First-principles data

When Ta2CrOs (Fm-3m) is calculated with r2SCAN, the density is 16.36 g/cm³, the energy above competing phases is -34 meV/atom, the cohesive energy is 7.19 eV/atom and the states at Fermi level is 0.25 per eV per atom.

We ran r2SCAN on AlGe2O5(OH) (Pnma) and found that its density is 5.23 g/cm³, its energy above competing phases is 2 meV/atom and its cohesive energy is 5.16 eV/atom.